Calculated properties

Calculations on PtAlCu2 (space group I-4m2, tetragonal) with DFT-PBEsol yield a formation energy of -0.5 eV/atom.

Calculations on Nb2Si2C3 (space group I4/mmm) with optB88-vdW yield a volume of 12 Å³/atom.

With DFT-PBEsol, we obtain for cubic Laves phase Al2La a density of states within about 0.2 eV of the Fermi level of 0.626 states/eV per atom.

With PET-OMAD-S (machine-learned potential), we obtain for TiCu (space group Pnma, orthorhombic) a shear modulus (Hill average) of 46.62 GPa, a Young's modulus (Hill average) of 124.9 GPa, a Poisson's ratio (Hill average) of 0.340, a longitudinal speed of sound in a polycrystal of 5.348 km/s, a transverse speed of sound in a polycrystal of 2.636 km/s and an elastic Debye temperature of 367.5 K. As measured, Cu0.5Ti0.5 (alloy, amorphous) has a Debye temperature of 326 K (calorimetric, melt-spun ribbon, from low-temperature T^3 term, pulse calorimetry). As measured, TiCu (amorphous) has a Young's modulus of 96.7 GPa (293 K) and a Poisson's ratio of 0.36 (293 K).

Calculations on HfWCN (space group P3m1, trigonal) with PET-OMAD-S (machine-learned potential) yield a shear modulus (Hill average) of 172.4 GPa, a Young's modulus (Hill average) of 430.6 GPa, an elastic constant C11 of 523.8 GPa, an elastic constant C12 of 140.4 GPa, an elastic constant C13 of 154.6 GPa and an elastic constant C33 of 639.7 GPa.

Calculations on TiSiC2 (space group R3m, rhombohedral) (+0.75% equibiaxial strain in (0001)) with DFT (r2SCAN) yield a volume of 12 Å³/atom.

With DFT-PBEsol, we obtain for PdTe2 (palladium ditelluride) (space group P-3m1, trigonal) (at 2 gigapascals) a lattice constant a of 4.015 Å, a lattice constant c of 4.997 Å, a density of 8.607 g/cm³, a mean distance to the nearest neighbour of 2.685 Å, a shortest distance from Pd to its first shell of neighbours of 2.685 Å and a longest distance from Pd to its first shell of neighbours of 2.685 Å. In experiments on PdTe2 (Cd(OH)2 type, P-3m1) at ambient pressure, a = 4.037, c = 5.126 Å (293 K, X-ray powder diffraction). In experiments on PdTe2 (CdI2 type, P-3m1) at ambient pressure, the density is 8.29 g/cm³ (polycrystal).

Calculations on ZrTi2HfN4 (space group P4mm, tetragonal) with DFT (r2SCAN) (remark: without LO-TO splitting) yield a highest zone-center phonon of 632 cm-1.

Calculations on rock-salt SrS (space group Fm-3m) with GLLB-SC yield an electron effective mass of 0.44 m_e.

Calculations on La2S3 (lanthanum sulfide) (space group P-3m1, trigonal) with PET-OMAD-S (machine-learned potential) yield a bulk modulus of 55 GPa.

With DFT-PBE, we obtain for VZr2CN2 (space group I4mm, tetragonal) (remark: doubtful: it includes the strain energy of another functional's geometry) a formation energy of -1.3 eV/atom.

With PBE+D4, we obtain for Al (space group Fm-3m) (at 15 GPa) a theoretical band gap of 0.0 eV. Measurements on Al (Fm-3m) at ambient pressure find a band gap of 0 eV (a metal, no gap).